Au5Cu4Ge in P4/mmm, (101) surface, 6.1 Å film / PBEsol / work function 4.70 eV
Zr2RuZn in P4/mmm, (110) surface, 4.6 Å film / HISS / work function 4.02 eV
IrPt in P4/nmm, (100) surface, 5.5 Å film / vdW-DF3-opt2 / work function 5.81 eV
(110)-oriented cubic V₃Ru surface in Fm3̄m, 8.4 Å film / PBEsol / work function 4.78 eV
(100)-oriented orthorhombic Pd₃Se₂ surface in Cmcm, 7.1 Å film / r2SCAN / work function 5.02 eV
(101)-oriented tetragonal Sc₅IrNi₄ surface in P4/mmm, 9.2 Å film / HSEsol+SOC / work function 3.66 eV
(110)-oriented tetragonal BaSr₂Zn surface in P4mm, 5.7 Å film / vdW-DF-cx / work function 0.93 eV
(010)-oriented monoclinic AuAsTe surface in Cm, 8.0 Å film / mBEEF / work function 4.77 eV
(112̄0)-oriented hexagonal Zr₄SnC₂Sb surface in P6̄m2, 5.1 Å film / r2SCAN / work function 3.53 eV
(110)-oriented monoclinic SrZnSn₂ surface in P2₁/m, 9.8 Å film / PBEsol (remark: doubtful: the cells may differ in a second way, such as a distortion that only some of them made, so their differences needn't come from the stated change) / work function 3.66 eV
(100)-oriented monoclinic Au₈In surface in C2/m, 17.2 Å film / LDA / work function 5.01 eV
Sc4Rh3Cu in P4/mmm, (110) surface, 11.2 Å film / r2SCAN+SOC / work function 3.90 eV